WC gives a (110) film of AlLaMgNi (around 8 Å in thickness, indices relative to the ordered structure's axes, outermost Al exchanged for Ga) a density of states within about 0.2 eV of the Fermi level of 0.690 states/eV per atom. DFT (PBEsol) predicts that a neutral Al vacancy in Ga5AlN6 in Pmm2 (48-atom cell, from the pure elements) has a defect formation energy of 9.29 eV. PET-OMAD-S (machine-learned potential) gives Cl substituting for Te in PbTe in Cmcm (1 in 16) a substitution energy of -0.77 eV. DFT (PBEsol) gives a (11-20) film of Hf$_2$NZn (around 10 Å in thickness, indices relative to the ordered structure's axes, outermost Zn exchanged for Cd) a work function of 3.56 eV. DFT (r2SCAN) gives W substituting for V in NiVO4 in Imma (1 in 6) a net spin moment of the cell of 7 μB and a largest spin moment on one atom of 1.170 μB. HSE12s predicts that Ir$_2$TiVY in F222 has a calculated band gap of 0.00 eV. BEEF-vdW predicts that a (010) film of As$_2$SSc$_3$ (t ≈ 8 Å, outermost Sc atoms replaced with Al) has a density of states within about 0.2 eV of the Fermi level of 0.187 states/eV per atom. PET-OMAD-S (machine-learned potential) gives Bi$_4$HfNbSi$_4$Zr$_2$ in I4mm a shear modulus (Hill average) of 67.46 GPa, a Young's modulus (Hill average) of 167.0 GPa, a highest zone-centre vibration of the computed cell of 319.7 cm⁻¹, an energy of mixing from ZrNbSi2Bi2 and ZrHfSi2Bi2 in the P4mm structure of 4.435 meV/atom, a Poisson's ratio (Hill average) of 0.238 and a longitudinal speed of sound in a polycrystal of 4.544 km/s.